Crystal	Symmetry	System	Functional	Remark	Result
HfZrO4	Pc	interstitial H next to interstitial H, polar orthorhombic phase, Hf and Zr in alternate (001) planes, charge -2, C1 symmetry, local vibrational mode: the 2nd highest of 6	r2SCAN	-	change in harmonic vibrational wavenumber upon substituting deuterium for both hydrogen atoms in the defect -451.5 cm⁻¹; harmonic isotopic frequency ratio ω_H/ωD (D substituted at both H sites of the defect) 1.402
Ga1 N1	-	substitutional boron impurity at the gallium site paired with a substitutional manganese impurity at the gallium site, charge +2, Cs symmetry, local vibrational mode: the highest of 8 found about its light atoms	r2SCAN	-	Δω_harm (¹¹B→¹⁰B at defect B) 30.9 cm⁻¹
In1 P1	-	substitutional magnesium impurity at the indium site paired with a substitutional silicon impurity at the indium site, charge 0, Cs symmetry, local vibrational mode: the 3rd highest of 12 found about its light atoms	r2SCAN	further local modes may be missing	harmonic vibrational frequency shift on substituting ³⁰Si for the defect's ²⁸Si -7.8 cm⁻¹
hexagonal La2O3	P-3m1	Hf on La's site next to interstitial O, charge +1, at a 6-fold site of O, C1 symmetry, local vibrational mode: the only one found about its light atoms, mainly a stretch of O-O	r2SCAN	its lab check passed, but had no case like this	change in harmonic vibrational frequency upon ¹⁸O labeling of the ¹⁶O atom of the defect -26.6 cm⁻¹; isotopic shift in harmonic frequency on substituting ¹⁸O for ¹⁶O at a site 1.46 Å from the defect's O -24.5 cm⁻¹
Ge	-	substitutional nitrogen paired with substitutional tin, at the measured lattice, charge +1, C3v symmetry, local vibrational mode: the 2nd highest of 2, 2-fold degenerate	r2SCAN	-	Δω_harm (¹⁴N → ¹⁵N at the defect N) -12.2 cm⁻¹
4H-SiC	-	substitutional phosphorus impurity at the silicon site paired with a substitutional sulfur impurity at the carbon site, 4H polytype, charge +1, Cs symmetry, local vibrational mode: the 3rd highest of 3, mostly of atoms other than the defect's P, in a phonon gap	r2SCAN	its lab check passed, but had no case like this	isotopic shift Δω in the harmonic approximation (¹³C relative to ¹²C at a site 1.80 Å from the P of the defect) -16.0 cm⁻¹